DFT results

Compound	System	Theory	Remark	Si 2p3/2 binding energy (referenced to the vacuum level of the adsorbate-free surface, calibrated to one measured line) [eV]	Si 2p3/2 binding energy shift relative to the substrate peak [eV]	Initial-state term of ΔE_B(Si 2p3/2) relative to the substrate line [eV]	Screening component of the substrate-referenced silicon 2p3/2 binding-energy shift [eV]
Si(100)-p(2×2) (clean, buckled dimers)	surface Si atom (bonded to 3 Si, and to Cl of the adsorbate; 0.4 Å below the adsorbate-free surface's top heavy atom; one of 2 alike) beside intact adsorbed ZrCl4, adsorption density 0.85 nm⁻²	r2SCAN ΔSCF on r2SCAN+rVV10 geometries	its lab check passed, but had no case like this; partly dissociated, with a bond stretched by over 18%; at best metastable, as a reacted form is lower	105.26	1.02	0.89	0.13